Computed values

We ran DFT (PBEsol) on P at the Σ13 (431)[-111] symmetric tilt grain boundary in bcc Mo (solute concentration at the boundary of 1 atom/1.01 nm²) (remark: the same calculation in r2SCAN missed its lab check) and found that its E<sub>seg</sub> at the most favorable segregation site, relative to a substitutional site in bulk Mo (negative if bound) is -1.38 eV.